Calculations on Ta replacing W (Ta_W) in Mo5W (#10) (with 25% tantalum) with PBEsol yield a lattice parameter a of 2.721 Å, a b of 4.437 Å, a lattice parameter c of 7.677 Å, an average nearest-neighbor distance at the 8-coordinate dopant site of 2.736 Å and a change in average atomic volume of 0.344 %.

Calculations on SnGe4SiN8 (#12) with r2SCAN yield a lattice parameter a of 10.13 Å, a b of 5.836 Å and a lattice parameter c of 5.893 Å.